Relaxed structures from a DFT study of Be on Ga's site next to Si on Ga's site in Ga2O3 (C2/m); on the Ga site with 4 O at a mean 1.84 Å and the Ga site with 4 O at a mean 1.84 Å

They can include metastable forms, forms that only their symmetry keeps from distorting, and reference structures, such as a clean host or a free molecule. Many lattices were held, and may come from another functional. Learned potentials proposed many of the starting structures, and made any amorphous part.

A supercell with the defect (1 Be, 66 Ga, 102 O and 1 Si atoms, charge +1, net moment 1 μB), relaxed in HSE06:
170
Lattice="-3.3507 -4.5598 -11.2842 -1.3888 -12.1593 5.641 -10.8679 6.0797 -5.6454" pbc="T T T"
Ga -13.523 1.525 -15.267
O -13.069 -4.565 -13.47
O -13.055 -1.521 -13.49
O -13.052 1.529 -13.498
Ga -10.171 -3.008 -12.966
Ga -10.179 0.059 -12.947
O -9.201 -1.482 -12.667
O -9.206 -4.54 -12.619
Ga -13.442 -6.079 -12.321
Ga -13.411 -3.031 -12.339
Ga -13.393 0.007 -12.339
O -11.501 -3.068 -11.651
O -11.498 -6.078 -11.606
O -5.438 -4.595 -11.648
O -11.514 -0.003 -11.645
O -13.567 -7.56 -10.884
O -13.566 -4.599 -10.886
O -7.461 -3.059 -10.927
O -13.556 -1.55 -10.917
O -7.566 -6.084 -10.718
Ga -11.679 -7.62 -10.298
Ga -11.679 -4.537 -10.292
Ga -11.671 -10.63 -10.237
Ga -5.558 -6.081 -10.206
Ga -5.568 -3.037 -10.235
Ga -11.673 -1.524 -10.228
Ga -11.679 1.522 -10.23
O -9.693 -7.434 -9.866
O -3.64 -6.076 -9.908
O -9.692 -4.726 -9.864
O -9.759 -1.57 -9.928
O -9.772 1.499 -9.908
Ga -8.77 -9.078 -9.628
Si -8.782 -6.08 -9.595
Ga -8.772 -3.083 -9.619
Ga -8.795 -0.029 -9.622
O -12.005 -12.138 -9.087
O -11.937 -9.068 -9.098
O -5.877 -7.611 -9.072
O -5.884 -4.552 -9.072
O -11.935 -3.088 -9.093
O -5.914 -1.524 -9.075
O -12.008 -0.017 -9.076
O -12.023 3.045 -9.078
O -11.939 -6.078 -8.956
O -8.342 -6.078 -8.018
O -8.35 -12.124 -7.862
O -8.383 -9.072 -7.852
O -8.383 -3.08 -7.842
O -8.357 -0.025 -7.844
Ga -5.458 -10.641 -7.308
Ga -11.556 -8.987 -7.297
Ga -5.433 -7.602 -7.296
Ga -5.428 -4.557 -7.298
Ga -11.55 -3.16 -7.295
Ga -5.426 -1.513 -7.301
Ga -11.56 -0.044 -7.297
Ga -11.575 3.031 -7.3
O -4.476 -12.165 -7.009
O -10.604 -10.562 -7.023
O -4.452 -9.13 -7.004
O -10.635 -7.428 -7.011
Be -11.481 -6.075 -6.965
O -4.439 -6.082 -7.012
O -10.632 -4.723 -7.005
O -4.44 -3.037 -7.009
O -10.601 -1.586 -7.01
O -10.597 1.503 -7.001
O -10.585 4.553 -6.999
Ga -8.682 -13.646 -6.711
Ga -8.699 -10.613 -6.697
Ga -8.739 -7.579 -6.692
Ga -8.735 -4.573 -6.684
Ga -2.525 -3.032 -6.686
Ga -8.692 -1.537 -6.682
Ga -8.676 1.507 -6.687
O -6.803 -13.686 -6.016
O -6.807 -10.623 -6.02
O -12.901 -9.103 -6.008
O -6.811 -7.579 -6.044
O -12.818 -6.078 -6.024
O -6.802 -4.574 -6.039
O -6.783 -1.534 -6.011
O -6.776 1.508 -6.013
O -8.851 -12.158 -5.287
O -8.857 -9.105 -5.289
O -8.833 -6.076 -5.324
O -2.693 -4.564 -5.28
O -8.845 -3.048 -5.275
O -2.693 -1.511 -5.276
O -8.836 -0.008 -5.272
O -8.826 3.045 -5.277
Ga -6.974 -12.157 -4.598
Ga -6.968 -9.115 -4.611
Ga -13.049 -7.584 -4.62
Ga -6.934 -6.081 -4.629
Ga -6.942 -3.039 -4.613
Ga -6.938 0 -4.603
Ga -6.937 3.049 -4.604
O -5.045 -15.203 -4.281
O -5.064 -12.16 -4.284
O -5.052 -9.112 -4.291
O -11.145 -7.608 -4.253
O -5.027 -6.084 -4.288
O -5.026 -3.038 -4.262
O -11.161 -1.514 -4.253
O -5.025 0.002 -4.258
O -11.157 1.523 -4.264
O -11.142 -4.558 -4.246
Ga -4.083 -13.678 -3.978
Ga -4.089 -10.637 -3.985
Ga -10.179 -9.14 -3.971
Ga -4.046 -7.605 -3.989
Ga -10.163 -6.085 -3.99
Ga -4.04 -4.564 -3.995
Ga -10.172 -3.031 -3.962
Ga -4.032 -1.516 -3.974
Ga -10.17 0.003 -3.969
Ga -10.167 3.044 -3.982
O -7.296 -7.592 -3.459
O -7.284 -4.563 -3.461
O -7.3 -10.636 -3.443
O -7.278 -1.521 -3.43
O -7.279 1.527 -3.447
O -3.568 -13.678 -2.223
O -3.565 -10.645 -2.234
O -9.72 -9.134 -2.2
O -3.575 -7.615 -2.221
O -9.706 -6.082 -2.21
O -3.59 -4.578 -2.217
O -9.722 -3.035 -2.18
O -3.656 -1.518 -2.155
O -3.605 1.547 -2.224
Ga -6.819 -10.652 -1.67
Ga -6.83 -7.61 -1.683
Ga -6.823 -4.573 -1.693
Ga -6.814 -1.514 -1.662
O -5.813 -12.161 -1.384
O -5.834 -9.126 -1.395
O -5.838 -6.089 -1.395
O -11.985 -4.569 -1.357
O -5.853 -3.049 -1.338
Ga -3.856 -12.159 -1.059
Ga -3.918 -9.133 -1.058
Ga -10.055 -7.608 -1.054
Ga -3.925 -6.105 -1.06
Ga -10.071 -4.574 -1.058
Ga -3.939 -3.083 -1.064
Ga -3.942 0.05 -1.073
O -2.033 -9.132 -0.368
O -8.163 -7.591 -0.374
O -2.043 -6.077 -0.361
O -8.152 -4.53 -0.374
O -2.079 -3.006 -0.359
O -4.079 -10.649 0.34
O -4.092 -7.598 0.349
O -10.209 -6.05 0.366
O -4.101 -4.541 0.355
Ga -2.179 -10.661 1.02
Ga -2.203 -7.61 1.044
Ga -2.199 -4.566 1.049
O -6.404 -6.032 1.343
O -6.412 -9.103 1.351
Ga -5.423 -10.627 1.629
Ga -5.436 -7.573 1.642
O -2.552 -12.163 2.209
O -2.546 -9.133 2.193
O -2.561 -6.08 2.202
Ga -2.103 -12.174 3.984
Ga -2.107 -9.13 3.968
